Calculated properties

With PBEsol, we obtain for rutile TiO2 ((001) film at 0% biaxial strain, space group I212121) (remark: not checked against measurements; its symmetry isn't settled) an E(strained) − E(stress-free) of 0.0 meV per formula unit and an average in-plane normal stress (positive in tension) of 0.0 GPa.
With r²SCAN+rVV10, we obtain for aniline adsorbed on bare AlN(10-10) (associative (non-dissociative) adsorption at 1.08 nm⁻²) (remark: not checked against measurements) an adsorption energy (negative if bound) of -2.33 eV.
Calculations on a struck N lattice atom in Si3N4 (β-Si3N4 structure, on a threefold axis, bonded to 3 Si, 182-atom cell at 0 K, kicked along [-0.73 0.22 0.51 1], 40° from pointing at a bonded neighbour, on a line that passes 0.4 Å from the Si atom 4.3 Å ahead) with r²SCAN molecular dynamics yield a max. PKA displacement (E_PKA = 29.7 eV) of 2.86 angstrom, a max. PKA displacement (E_PKA = 32.6 eV) of 3.57 angstrom and a max. PKA displacement (E_PKA = 35.7 eV) of 4.72 angstrom.
With r²SCAN with half a core hole, we obtain for an O atom (neighbours Ga at 1.87 Å (which has 4 O), Ga at 2.04 Å (4 O), In at 2.16 Å (4 O); 1.81 Å from the defect) at an O vacancy (charge +2; the missing O was bonded to 3 In and 1 Ga; nearest metals Ga at 2.1 Å, In at 2.3 Å, In at 2.6 Å, In at 2.6 Å and Ga at 3.3 Å) in InGaZnO4 (amorphous, low density, 5.53 g/cm³) (remark: such values missed their lab check; a learned potential made the glass; includes a lasting rearrangement of the glass) a ΔE_onset (O K-edge XAS, relative to the same atom without the defect) of -0.11 eV and a centre-of-gravity shift of the O K-edge absorption spectrum with respect to the same atom in the defect-free cell of -0.60 eV.
With RPBE ΔSCF on r²SCAN+rVV10 geometries, we obtain for an I atom (bonded to C, and to 2 Cu of the surface) of intact adsorbed CH3I on bare Cu(111) slab (coverage 1.14 × 10¹⁴ cm⁻²) (remark: its lab check passed, but had no case like this) an I 3d5/2 core-level binding energy (CLBE, Fermi-level reference, aligned to one measured peak) of 620.54 eV.
With r²SCAN, we obtain for an O atom (bonded to 3 In; 3.25 Å from the defect) at an O vacancy holding one H (charge -1; as H on metal; the missing O was bonded to 4 In; nearest metals Ga at 1.7 Å, In at 1.7 Å, In at 1.8 Å, In at 3.2 Å and Zn at 3.6 Å) in In-Ga-Zn oxide (amorphous, 4:1:1 metal atomic ratio) (remark: not checked against measurements; a learned potential made the glass; it may ionize in a larger cell; metals trap two of the electrons, and in HSE06 such forms are almost never as stable as charge +1; without the cell's charged background, about 0.2 eV higher per unit of positive charge; with the core hole its sign may differ) an initial-state oxygen 1s core-electron binding energy minus its mean value in the film without defects of -0.47 eV and an initial-state oxygen 1s core-electron binding energy minus that of the same atom without the defect of -0.07 eV.
Calculations on the W interstitial in 4H-SiC in P63mc (μ_tot(q = +1) = 1 μB, μ_tot(q = 0) = 0 μB) with HSE06 yield a charge-state transition level (+1/0) referenced to the VBM of 1.96 eV and a donor ionization energy (+1/0) of 1.18 eV.
With ωB97M-V//r²SCAN+rVV10, we obtain for the reaction SiH3Me → SiH2Me* + H* (SiH3Me = methylsilane) on (2×1)-reconstructed Si0.5Ge0.5(100) with each dimer atom capped by one Cl (simulation cell cross-section 1.22 nm²) (remark: r2SCAN+rVV10 missed its lab check on barriers; one random arrangement of the alloy) an energy barrier with respect to the adsorbed state of 1.97 eV and an apparent barrier (transition state vs. separated reactants) of 1.75 eV.